Task: estimate the r2SCAN result for ordered Cd0.5Zn0.5O (space group No. 123) (remark: doubtful: it includes the strain energy of another functional's geometry).
Answer: formation energy -1.14 eV/atom